Crystal; Symmetry; Functional; Remark; Heat of formation [eV per atom]
HfTaNbAu; I4/mmm; DFT (LDA); doubtful: it includes the strain energy of another functional's geometry; -0.19
SrCa3TeS3; Amm2; DFT-r2SCAN; -; -2.27